{"compound": "hydroxylated monoclinic HfO2(-111), with 2.3 terminal OH and 2.3 bridging OH per nm²", "system": "reaction O-H* + GeBr4 → O-GeBr3* + HBr (first ligand exchange), 1.31 nm² cell", "method": "r²SCAN+rVV10", "remark": "other bonds change too", "length of the new Ge-O bond in the product [Å]": 1.70}
{"compound": "the reaction Rh(CH2CHCH2)(CO)2* → Rh(CH2CHCH2)(CO)* + CO* on Al/Rh-terminated RhAl(110) precovered with 4.0 C2H5 per nm²", "system": "1.01 nm² cell", "method": "RPBE//rev-vdW-DF2", "energy of the transition state relative to the gas-phase reactant [eV]": 0.31, "energy of the transition state less that on the clean surface, both relative to the gas [eV]": 1.58}
{"compound": "C2H5OH adsorbed on clean ZrN(100)", "system": "coverage 0.73 per nm², intact", "method": "vdW-DF2", "remark": "the same calculation in r2SCAN+rVV10 missed its lab check", "adsorption energy (negative if bound) [eV]": -0.86}
{"compound": "amorphous SiO2 with 4.1 OH per nm²", "system": "band of the bend of CH bonded to two C and Ru (mixed with the C-C stretch of CH bonded to two C and Ru; the 3rd highest in wavenumber of 4 such; 2 modes per cell) at the reacting site before the step O-H* + O-Ru(C5H5)* → (O)2Ru* + CpH (earlier: RuCp2 binds at O-H and loses Cp as CpH), 1.5 nm² cell", "method": "DFT-PBEsol", "remark": "not checked against measurements; one small patch, and a learned potential made the glass; rough, from few k-points", "infrared intensity (per cell, summed over both in-plane directions) [km/mol]": 52}
{"compound": "zinc-blende AlAs", "space_group": "#216", "system": "nickel dopant on an aluminum site, neutral, 3 unpaired electrons, 1e20 defects/cm³", "method": "r²SCAN + T-matrix and Boltzmann transport", "remark": "this method missed its lab check; leaves out scattering by the defect's spin or reorientation", "mean phonon-defect scattering rate (0.5 THz) [ns⁻¹]": 0.0092, "mean phonon-defect scattering rate (1 THz) [ns⁻¹]": 0.15, "mean phonon-defect scattering rate (1.5 THz) [ns⁻¹]": 0.83, "mean phonon-defect scattering rate (2 THz) [ns⁻¹]": 3.9, "mean phonon-defect scattering rate (3 THz) [ns⁻¹]": 35, "mean phonon-defect scattering rate (4 THz) [ns⁻¹]": 38}
{"compound": "C substituting for Si at the tetragonal WSi2(110)/N-terminated TiN(111) coincidence interface", "system": "most stable site, one solute atom per 0.71 nm², matched at 4:9 surface cells, rotated by 0.2°, TiN strained by 1.2% and 0.4%", "method": "DFT (r2SCAN)", "remark": "an idealized interface, with no sites tried inside the TiN", "shortest C-N distance from the solute [Å]": 1.24, "Bader charge of the C solute [e]": 0.49, "Voronoi volume of the C solute [Å³]": 15.7}
{"compound": "amorphous In-Ga-Zn oxide (In:Ga:Zn = 1:1:2)", "system": "hydroxyl's O at interstitial H (charge +1)", "method": "LAK ΔSCF on r²SCAN geometries", "remark": "a learned potential made the glass; without the cell's charged background, about 0.2 eV higher per unit of positive charge; some sites include a lasting rearrangement of the glass", "core-level O 1s binding-energy shift (relative to its element's mean in the defect-free film, mean over 34 sites) [eV]": 1.67, "core-level O 1s binding-energy shift (relative to its element's mean in the defect-free film, lowest of 34 sites) [eV]": 0.88, "core-level O 1s binding-energy shift (relative to its element's mean in the defect-free film, highest of 34 sites) [eV]": 2.50, "core-level O 1s binding-energy shift (relative to its element's mean in the defect-free film, mean over the 7 sites where it's bonded to 2 In and 1 Zn) [eV]": 1.62, "core-level O 1s binding-energy shift (relative to its element's mean in the defect-free film, mean over the 3 sites where it's bonded to 1 In and 1 Ga) [eV]": 1.61}
{"compound": "H-terminated 4H-SiC(000-1) (one H per top C atom) after adsorption of 24.4 O per nm²", "system": "reaction 1/2 O2(g) → O(surface), 0.98 nm² cell", "method": "RPBE//r²SCAN+rVV10", "remark": "r2SCAN+rVV10 missed its lab check on metals; a rebuilt layer, which a real surface needn't reach; on the hexagonally stacked one of this polytype's two terraces", "mean reaction energy (from zero up to this coverage) [eV]": -2.84, "mean reaction energy (from 12.2 per nm² up to this coverage) [eV]": -3.06}
{"compound": "ClF3 adsorbed on W(110)-(2×1)-O with 0.5 ML O in threefold hollows", "system": "coverage 0.88 per nm², reacted: split into Cl (on W) and 3 × F (on W), 3 Cl-F bonds opened", "method": "rev-vdW-DF2", "remark": "not checked against measurements", "reactive adsorption energy from the gas (negative if exothermic) [eV]": -11.10}
{"compound": "HCHO(ads) → HCO(ads) + H(ads) on Ru(0001) with 1.3 nm⁻² of preadsorbed 2,4-dimethylpentadienyl", "system": "1.59 nm² cell, dmpd: 2,4-dimethylpentadienyl", "method": "harmonic transition-state theory on RPBE//rev-vdW-DF2", "log10 of the forward rate constant in s⁻¹ (200 °C)": 11.9, "log10 of the forward rate constant in s⁻¹ (300 °C)": 12.2, "log10 of the forward rate constant in s⁻¹ (400 °C)": 12.4}
{"compound": "B3 AlSb", "system": "gold interstitial defect", "method": "hybrid DFT (HSE06)", "remark": "a lower state may be missing; a further charge may be stable; this method missed its lab check", "highest stable charge [e]": 1, "lowest stable charge [e]": -1}
{"compound": "β-Ga2O3", "system": "hydrogen interstitial defect neighboring a carbon dopant on an oxygen site, on the O site with 3 Ga neighbours at a mean 1.91 Å, net spin 1 μB at charge 0 and 0 μB at charge -1", "method": "DFT (r2SCAN)", "remark": "one charge is never the lowest (negative U); such energies were too low in their lab check", "vertical emission energy if radiative (electron capture at charge 0) [eV]": 0.27, "vertical photoionization energy (electron release from charge -1) [eV]": 2.28}